When C20H10F2N2O2 (space group P2_1/c, #14) is calculated with r²SCAN+rVV10, the size of the N NMR quadrupolar coupling CQ is 3.18 MHz, the position of the highest-frequency peak in the nitrogen NQR spectrum is 2.78 MHz, the F-site Vzz is 27.3 ×10²¹ V/m² and the EFG asymmetry (F) is 0.13.